First-principles data

Task: estimate the DFT-r2SCAN result for Ti<sub>2</sub>InB (P6<sub>3</sub>/mmc).
Answer: formation energy -0.5 eV per atom

Q: What does DFT-r2SCAN give for Ti2NbC2N (I4mm)?
A: The formation energy is -1.2 eV per atom.

Task: estimate the PET-OMAD-S (machine-learned potential) result for InGa<sub>3</sub>Sb<sub>4</sub> (P-4m2).
Answer: formation energy -0.1 eV per atom

Q: What does DFT-r2SCAN give for WSi (Pm-3m)?
A: The formation energy is 0.2 eV per atom.

Task: estimate the DFT (LDA) result for YC6 (Pm-3m).
Answer: formation energy 2.1 eV per atom

Task: estimate the PET-OMAD-S (machine-learned potential) result for YGaN<sub>2</sub> (I-42d).
Answer: formation energy -1.0 eV per atom

Task: estimate the DFT-PBEsol result for TiTaC (R3m).
Answer: formation energy -0.6 eV per atom

Task: estimate the DFT-PBEsol result for NbRu<sub>2</sub>Ti (Fm-3m).
Answer: formation energy -0.5 eV per atom

Task: estimate the DFT-PBEsol result for PbAs<sub>2</sub>O<sub>6</sub> (P-31m).
Answer: formation energy -1.4 eV per atom

Q: What does DFT-PBEsol give for HfSiC<sub>2</sub> (P3m1)?
A: The formation energy is 0.0 eV per atom.

Task: estimate the DFT-PBE result for CdZnSe<sub>2</sub> (R3m).
Answer: formation energy -0.6 eV per atom

Q: What does RPBE give for TaMo<sub>3</sub>N<sub>4</sub> (P-6m2) (remark: doubtful: it includes the strain energy of another functional's geometry)?
A: The formation energy is -0.6 eV per atom.